a free-standing (112) film of 8 cation layers cut from tetragonal (P42/nmc) ZrO2, indexed on a 3.6 × 3.6 × 5.2 Å cell, at +3% biaxial strain, bare by PBEsol on r2SCAN+rVV10 geometries (remark: not checked against measurements; it may have no barrier to the lower form; only metastable) => E_surf (mean of both faces, relative to the equally strained crystal) 1.5 J m⁻², energy relative to the unstrained bulk monoclinic (P21/c) phase 579.4 meV per cation, absolute vacuum-level difference between the two surfaces 0.01 eV